Calculated properties

* otherwise bare Ge(001)-(2×1), reaction SiH2Cl* → SiH2* + Cl* (decomposition of an adsorbed fragment; the group's Cl moves to a surface Ge atom that is three or more bonds from its site, and its Si atom bonds to a surface Ge atom that is two bonds from its site) at the two atoms of one dimer (Ge-SiH2Cl and Sn-Cl), 2.56 nm² cell: RPBE//r²SCAN+rVV10 (remark: not checked against measurements; a state with two lone dangling bonds may have a lower, spin-polarized form; other bonds change too) reaction energy (negative = exothermic) 0.82 eV
* AlBr$_2$Cl(ads) → AlBr$_2$(ads) + Cl(ads) on Al-terminated Al$_3$Ti(110): optB88-vdW//rev-vdW-DF2 (remark: this method puts whole depositions too far uphill) Δ$_r$E for separately adsorbed species 0.16 eV
* pristine Mo(110), reaction [O]* + MoO2(acac)2 → acac* + [O]MoO2(acac) (MoO2(acac)2 = bis(acetylacetonato)dioxomolybdenum) at a full inhibitor layer of acetic acid (bound by AcOH → C2H3O* + O* + ½ H2; 3.9 per nm²), 1.54 nm² cell: optB88-vdW//r²SCAN+rVV10 (remark: not checked against measurements) E(separated products) − E(separated reactants) 2.64 eV
* O$_2$ dissociation (O$_2$* → 2 O*) on Ru(0001) with 5.9 preadsorbed C$_2$H$_5$ per nm², 1.02 nm² cell: RPBE//rev-vdW-DF2 (remark: not checked against measurements; an adsorbed state may be short-lived) Δ$_r$E for separately adsorbed species -3.84 eV